Computed values

Q: What does r2SCAN with spin–orbit coupling give for Cs₄H₆Sr (space group R-3c)?
A: The magnitude of the valence-band spin splitting is 0.00 meV, the spin-splitting parameter α of the valence band is 0.00 eV Å, the spin-orbit-induced spin splitting in the conduction band is 0.00 meV and the spin-splitting coefficient αCB is 0.00 eV Å.

Task: estimate the r2SCAN with spin–orbit coupling result for CsNbO(SO4)2 (space group Pnma).
Answer: magnitude of the valence-band spin splitting 0.00 meV, spin-splitting parameter α of the valence band 0.00 eV Å, spin-orbit-induced spin splitting in the conduction band 0.00 meV and spin-splitting coefficient αCB 0.00 eV Å

Q: What does r2SCAN with spin–orbit coupling give for As₂Na₂Se₆Sn (space group P-3)?
A: The magnitude of the valence-band spin splitting is 0.00 meV, the spin-splitting parameter α of the valence band is 0.00 eV Å, the spin-orbit-induced spin splitting in the conduction band is 0.00 meV and the spin-splitting coefficient αCB is 0.00 eV Å.

Task: estimate the r2SCAN with spin–orbit coupling result for AgInGeO4 (space group I-4).
Answer: magnitude of the valence-band spin splitting 62 meV and spin-orbit-induced spin splitting in the conduction band 0.00 meV

Q: What does r2SCAN with spin–orbit coupling give for AuV3O9 (space group C2/c)?
A: The magnitude of the valence-band spin splitting is 0.00 meV, the spin-splitting parameter α of the valence band is 0.00 eV Å, the spin-orbit-induced spin splitting in the conduction band is 0.00 meV and the spin-splitting coefficient αCB is 0.00 eV Å.

Task: estimate the r2SCAN with spin–orbit coupling result for C₁₃H₁₀BrNO₂ (space group P-1).
Answer: magnitude of the valence-band spin splitting 0.00 meV, spin-splitting parameter α of the valence band 0.00 eV Å, spin-orbit-induced spin splitting in the conduction band 0.00 meV and spin-splitting coefficient αCB 0.00 eV Å

Task: estimate the r2SCAN with spin–orbit coupling result for BaSi2TeO8 (space group C2/m).
Answer: magnitude of the valence-band spin splitting 0.00 meV, spin-splitting parameter α of the valence band 0.00 eV Å, spin-orbit-induced spin splitting in the conduction band 0.00 meV and spin-splitting coefficient αCB 0.00 eV Å

Q: What does r2SCAN with spin–orbit coupling give for Na4Pa3NbN8 (space group R-3m)?
A: The magnitude of the valence-band spin splitting is 0.00 meV, the spin-splitting parameter α of the valence band is 0.00 eV Å, the spin-orbit-induced spin splitting in the conduction band is 0.00 meV and the spin-splitting coefficient αCB is 0.00 eV Å.